Computed values

Al$_2$Se$_2$BrCl (Cm) by r2SCAN+rVV10 -> electron effective mass 0.42 m_0
Rb3Ge2Br7 (P21/c) by r2SCAN+rVV10 -> VBM-referenced center of mass of the occupied Br 4p partial DOS -1.96 eV
TaRhPd$_2$ (P4/mmm) by r2SCAN (remark: metallic, and in good metals electrons carry most of the heat) -> Pugh's ductility index (B/G) 2.08, longitudinal wave speed c$_L$ 5.42 km s⁻¹, shear wave velocity 2.94 km s⁻¹, Debye sound velocity v$_D$ 3.28 km s⁻¹, T$_D$ 396 K, κ$_{ph}$,min 1.0 W/mK
La3CrN5 (I4/mcm) by r2SCAN -> mean Bader basin volume V$_{Bader}$ of La 18.4 Å^3, mean Bader basin volume V$_{Bader}$ of Cr 7.4 Å^3, mean Bader basin volume V$_{Bader}$ of N 14.1 Å^3
Zr4RhSi (P4/mcc) by r2SCAN -> electric field gradient V$_{zz}$ at Si 4.85 ×10²¹ V/m², η$_Q$(Si) 0.00
Mg$_4$B$_6$O$_{12}$S (I$\bar{4}$3m) by r2SCAN -> G-modulus 78.9 GPa, Young's modulus E 206 GPa, Poisson's ratio 0.30, ρ 2.83 g/cm^3, modulus of hydrostatic compression 176 GPa, universal anisotropy factor A$_U$ 0.07
LaCo$_2$Zn (Pmma) by r2SCAN -> E$_{form}$ -0.18 eV per atom
MgIr$_2$Si (P4/mmm), Mössbauer hyperfine parameters of 193Ir by r2SCAN -> isomer shift at Ir nuclei with respect to a metallic Ir absorber -0.35 mm/s
HfGe$_2$F$_8$ (C2/m) by r2SCAN+rVV10 -> number of 5d electrons per hafnium atom in filled states 1.4, VBM-referenced center of mass of the occupied Hf 5d partial DOS -4.83 eV, number of 4s electrons per germanium atom in filled states 1.7, VBM-referenced center of mass of the occupied Ge 4s partial DOS -3.52 eV, number of 4p electrons per germanium atom in filled states 0.9, VBM-referenced center of mass of the occupied Ge 4p partial DOS -3.56 eV
Eu1 I2 N2 Sr3 (P3m1, No. 156) by r2SCAN+rVV10 -> NN Eu–N separation 2.60 angstrom, NN Sr–N separation 2.63 angstrom, NN Eu–I separation 3.37 angstrom, NN Sr–I separation 3.41 angstrom
Y$_4$NiMn$_3$O$_{12}$ (P$\bar{1}$) by r2SCAN+U -> second-order elastic constant C$_{44}$ 110 GPa, second-order elastic constant C$_{55}$ 83.4 GPa, second-order elastic constant C$_{66}$ 86.8 GPa, second-order elastic constant C$_{14}$ 2.8 GPa, second-order elastic constant C$_{15}$ 4.8 GPa, second-order elastic constant C$_{16}$ 2.7 GPa
NdCoGe3 (I4mm) by r2SCAN -> cell volume per atom 18.1 Å³/atom